Calculated properties

Within DFT (r2SCAN), orthorhombic Ga3 La1 Mg5 [Cmcm] is found to have an interband ε2 (0.5 eV) of 74, an interband ε2 (0.75 eV) of 56, an interband ε2 (1 eV) of 53, an interband ε2 (1.25 eV) of 37, an interband ε2 (1.5 eV) of 32 and an interband ε2 (2 eV) of 23. orthorhombic Co1 Mn1 Nb1 [Imma] was studied in DFT (r2SCAN), where its colour CIELAB (L*) equals 82, its colour CIELAB (a*) equals -2, its colour CIELAB (b*) equals 1 and its colour CIELAB (C*) equals 2.